Computed values

crystal; symmetry; case; functional; remark; result
Hf0.5Zr0.5O2/SiO2 on Si(001); -; "Si atom (bonded to 3 O at 1.69 to 1.78 Å and 1 Zr at 3.26 Å; 1.3 Å from the defect's centre; 0.7 Å into the amorphous SiO2 from the SiO2/Hf0.5Zr0.5O2 interface nearest the channel's lower face) at an O vacancy (charge 0; 0.1 Å into the amorphous Hf0.5Zr0.5O2 from the SiO2/Hf0.5Zr0.5O2 interface nearest the channel's lower face) in a stack"; HSE06; one small model of the interface; intrinsic-atomic-orbital (IAO) charge of Si (ground state) 0.96 e
RhH(PF3)4(ads) → Rh(PF3)4(ads) + H(ads) on Rh(111) at a CO precoverage of 5.7 nm⁻²; -; 1.57 nm² of surface per periodic cell; rev-vdW-DF2; -; "Rh-H distance in the transition state (breaking bond) 2.37 Å; magnitude of the transition state's imaginary frequency (rigid slab) 444 cm-1; net Bader charge on the adsorbate in the transition state -0.28 e; zero-point correction to the forward barrier -0.05 eV"
Si-O bond breaking by the HF/H3O⁺ pair in the water-solvated Si(CH3)2(OH)-OSi(OH)3 cluster model of a low-dielectric-constant organosilicate; -; with 3 extra waters treated explicitly, 1 mol L⁻¹ preassembled etchant, direct pathway involving no adduct; ωB97M-V/C-PCM//B3LYP-D4; this method missed its lab check; log10 of the Eyring rate per bond in s⁻¹ (25 °C, 1 mol/L of preassociated etchant) -1.6
MoO2Br2(ads) → MoO2Br(ads) + Br(ads) on Mo(321) at a Br precoverage of 6.3 nm⁻²; -; 1.11 nm² of surface per periodic cell; harmonic transition-state theory on r²SCAN+rVV10//rev-vdW-DF2; "the same calculation in rev-vdW-DF2 missed its lab check on clean surfaces' barriers; the saddle has no imaginary mode on a rigid slab; the layer rearranges into a higher form than its reference, and a lower one may exist; may be too fast, as any rise to the separated fragments isn't counted"; log10 of the reaction probability per collision from the gas (300 °C, if the layer doesn't block it) 0.0
(101) face of α-cristobalite (SiO2) bearing 4.9 single silanols (≡Si–OH) per square nanometre; -; "reaction Zn-O-H* + ZnEt2 → Zn-O-ZnEt* + C2H6 (next cycle's ligand exchange; following O-H* + ZnMe2 → O-ZnMe* + CH4 and then O-ZnMe* + H2O → O-Zn(OH)* + CH4; the grafted Zn is bonded to one O and one OH of the surface), calculated in a cell of 1.63 square nanometers"; RPBE//r²SCAN+rVV10; "not checked against measurements; the reference surface relaxed to a lower form"; "adsorption energy before reaction (negative if bound) 0.58 eV; reaction energy (from the separated reactants to the separated products) -0.64 eV; reaction energy (from the separated reactants to the adsorbed products, before desorption) -0.38 eV; desorption energy of the gaseous product -0.26 eV"
polar o-ZrO2 co-doped on the cation sublattice with Mg (6.25%) and W (6.25%); -; at zero stress, single quasirandom Zr28Mg2W2O64 supercell without domain walls, tensor axes: 1 long axis, 3 along P (P = 0 in fluorite); r2SCAN; not checked against measurements; "piezoelectric constant d33 -2.5 pm/V; piezoelectric constant d31 -8.8 pm/V; piezoelectric constant d32 -2.6 pm/V; piezoelectric constant d15 -6.3 pm/V; piezoelectric constant d24 8.8 pm/V; piezoelectric constant d33,f of a clamped film (along c) -5.08 pm/V"
In-Ga-O in the amorphous phase (In:Ga at. ratio 1:5); -; "O atom (bonded to 2 Ga; 2.83 Å from the defect) at an O vacancy holding one H (charge +1; as H on metal; the missing O was bonded to 1 In and 2 Ga; nearest metals Ga at 1.6 Å, Ga at 2.0 Å, In at 2.5 Å, Ga at 3.3 Å and Ga at 3.6 Å)"; r2SCAN; "such values missed their lab check; a learned potential made the glass"; "quadrupole coupling C_Q of ¹⁷O -5.39 MHz; field-gradient asymmetry η 0.69"
gaseous Sn(OH)(iPr-amd); -; name: (N,N'-diisopropylacetamidinato)(hydroxo)tin; G0W0@ωB97X-D3(BJ)//ωB97X-D3(BJ); not checked against measurements; "binding energy of occupied level 2 (counted from the highest, with levels of like energy grouped) 10.0 eV; binding energy of occupied level 3 (counted from the highest, with levels of like energy grouped) 10.3 eV; binding energy of occupied level 4 (counted from the highest, with levels of like energy grouped) 11.1 eV; binding energy of occupied level 5 (counted from the highest, with levels of like energy grouped) 11.6 eV; binding energy of occupied level 6 (counted from the highest, with levels of like energy grouped) 12.3 eV; binding energy of occupied level 7 (counted from the highest, with levels of like energy grouped) 12.5 eV"
glassy As2Se3; -; one NH3 molecule; r²SCAN on r²SCAN+rVV10 geometries; "not checked against measurements; a learned potential made the glass; in some cells one of the path's saddles is unconfirmed, so the barrier may be too low, or a lower path may be missing"; barrier to permeation (highest point of the easiest path through the glass, relative to the free gas, median over 5 cells) 0.64 eV
hexagonal NV; P-6m2, #187; gold diffusion by exchange with a vacancy, occupying the N lattice site, associated with a missing N atom; optB86b-vdW on r²SCAN geometries; not checked against measurements; solute-vacancy binding energy (positive if they attract) 1.16 eV
uncovered (110) face of tungsten; -; "band of the skeletal bend at Si bonded to three C and three W (mixed with the W-C stretch of CH3 bonded to Si and W; symmetric W-Si stretch of Si bonded to three C and three W; one mode per cell) at the reacting site after the step SiMe3(NMe2) → SiMe3* + NMe2*, cell covering 1.1 square nanometres"; r²SCAN+rVV10; "such values missed their lab check in r2SCAN+rVV10; the product may have lower forms"; "harmonic wavenumber 334 cm-1; harmonic wavenumber with D in place of H 292 cm-1"
cubic CaF2; Fm-3m, #225; interstitial fluorine neighboring interstitial fluorine, lowest-energy structure taken separately for each charge; HSE06; "the spin is unsure; the supercell may bias an open shell's anisotropy; not checked against measurements"; "change in formation energy at a hydrostatic volume change of -1.5% (charge +1, Fermi level at the valence band top) 164 meV; change in formation energy at a hydrostatic volume change of +1.5% (charge +1, Fermi level at the valence band top) -161 meV; change in formation energy at -2% biaxial strain in the (001) plane in the most favourable orientation (charge +1, Fermi level at the valence band top) 370 meV; change in formation energy at +2% biaxial strain in the (001) plane in the most favourable orientation (charge +1, Fermi level at the valence band top) -220 meV; change in formation energy at -1% strain under uniaxial stress along [110] in the most favourable orientation (charge +1, Fermi level at the valence band top) 36 meV; change in formation energy at +1% strain under uniaxial stress along [110] in the most favourable orientation (charge +1, Fermi level at the valence band top) -37 meV"
the aqueous oxidation of the Si-Ge bond of Si(GeH3)(OH)2-GeH3 (a cluster model of SiGe) by HO2⁻; -; 1 further explicit water, etchant at 1 mol/L, multistep oxidation; ωB97M-V/SMD//B3LYP-D4; "this method missed its lab check; with so few waters the barrier may be far off; ωB97M-V's barriers for Ge and SiGe are far above those from measured etch rates"; "gas-phase electronic part of the Gibbs energy barrier at 25 °C 3.8 kJ/mol; continuum solvation part of the Gibbs energy barrier at 25 °C 22.0 kJ/mol; zero-point part of the Gibbs energy barrier at 25 °C -0.7 kJ/mol; thermal enthalpy part of the Gibbs energy barrier at 25 °C -3.4 kJ/mol; entropic (-TΔS) part of the Gibbs energy barrier at 25 °C 7.8 kJ/mol"
amorphous indium gallium zinc oxide with an atomic ratio of In:Ga:Zn = 4:1:1; -; "O atom (bonded to 2 In and 1 Zn; 2.53 Å from the defect) at an O vacancy holding two H (charge +2; as one H on metal and a hydroxyl; the missing O was bonded to 3 In; nearest metals In at 2.1 Å, In at 2.1 Å, In at 2.2 Å, In at 3.0 Å and In at 3.5 Å)"; HSE06 on r²SCAN geometries; "such values missed their lab check; a learned potential made the glass; the structure isn't a minimum in HSE06"; quadrupole coupling C_Q of ¹⁷O 6.75 MHz
amorphous indium gallium zinc oxide with an atomic ratio of In:Ga:Zn = 10:1:1; -; "O atom (bonded to 3 In; 2.90 Å from the defect) at an O vacancy holding one H (charge -1; as H on metal; the missing O was bonded to 4 In; nearest metals In at 2.0 Å, In at 2.4 Å, Zn at 2.6 Å, In at 2.8 Å and In at 2.8 Å)"; HSE06 on r²SCAN geometries; "such values missed their lab check; a learned potential made the glass; it may ionize in a larger cell; metals trap two of the electrons, and in HSE06 such forms are almost never as stable as charge +1; includes a lasting rearrangement of the glass"; quadrupole coupling C_Q of ¹⁷O 5.13 MHz
Se-for-anion substituted Pca21 Hf0.5Zr0.5O2, 1.56% of the anion sites; -; fully relaxed, one Hf16Zr16O63Se SQS, uniform shift-across (SA) switching path through Pbcm, O passing through the cation planes; r²SCAN+rVV10; -; "volume per cation site (at the transition state) 33.20 Å³; theoretical band gap (at the transition state) 3.51 eV"
Ti(OiPr)4 adsorbed on Si0.5Ge0.5(100)-(2×1), with one Cl on each dimer atom; -; coverage 0.41 per nm², reacted: split into TiC9H21O3Cl (with Cl from the surface, unbound) and C3H7O (on Si), 1 Ti-O bond opened; r²SCAN+rVV10; "not checked against measurements; one random arrangement of the alloy; other products may be lower"; reactive adsorption energy from the gas (negative if exothermic) -1.09 eV
ferroelectric Pca2_1 HfO2(001) film sandwiched between Ti-terminated TiN(111) electrodes under short-circuit conditions; -; 8 cation planes thick, rock-salt TiN strained to fit the film, abrupt single-domain model, polarization counted from cubic fluorite, with 1/2 O added for each outermost cation at its top interface; TASK on r²SCAN+rVV10 geometries; not checked against measurements; difference between the polarities in the two interfaces' mean electron barrier (polarized up minus down) -0.23 eV
Ge(110) with a monolayer of H (one on each outermost Ge atom); -; "etch step (*Ge)(*GeH)GeF2 + H2O(g) → (*GeH)GeF2(OH) + *GeH (H2O breaking the Ge-Ge back bond; once the site has reacted with 1 HF), computational cell spanning 1.36 nm² in the surface plane"; RPBE//r²SCAN+rVV10; not checked against measurements; "adsorption energy before reaction (negative if bound) 0.06 eV; reaction energy (from the separated reactants to the product) -0.21 eV"
otherwise clean GaN(10-10) with one Sc placed in the nearest top site of like kind that is not bonded to the site; -; reaction CH3* + H* → CH4(g) (recombinative desorption) at two bonded surface atoms (Ga-CH3 and N-H), cell cross-section 1.32 nm² parallel to the surface; ωB97M-V//r²SCAN+rVV10; r2SCAN+rVV10 missed its lab check on barriers; "activation barrier 2.65 eV; reverse barrier (from the adsorbed products) 1.38 eV"
bare ZnO(10-10) in the wurtzite structure; -; ordered monolayer of the phosphonic acid C6H2F5O3P (R-PO(OH)2 → RPO3H* + H*, R = pentafluorophenyl, H* on a surface anion), 2.98 molecules per square nanometre, with 1 in the computational cell; r²SCAN+rVV10 on rev-vdW-DF2 geometries; "this kind of calculation missed its lab check; such changes were mostly too negative"; change in work function on coating (the step in the vacuum level, with no band bending) 0.99 eV
HfOF2 in the amorphous phase; -; reaction Hf(py)* + 4 F* → Hf vacancy + HfF4(py)(g) (py = pyridine) at a top Hf atom (originally bonded to 6 F), simulation cell with a 1.39 nm² cross-section parallel to the surface; ωB97M-V//r²SCAN+rVV10; "not checked against measurements; a state may be metastable; one site of one small amorphous model"; desorption energy of the etch product 3.25 eV
CH3-precovered (6.5 nm⁻²), Si-terminated TaSi2(10-12) with adsorbed TaCl5; -; 1.53 nm² of surface per periodic cell; optB88-vdW//rev-vdW-DF2; "a rough estimate, and no saddle; the path's top lies elsewhere"; energy to press the molecule through the layer, relative to the gas 0.25 eV
stibnite (S3Sb2); -; interstitial platinum atom; DD-RSH-CAM; "a further charge may be stable; a lower state may be missing; this method missed its lab check"; "highest stable charge 4 e; lowest stable charge -2 e"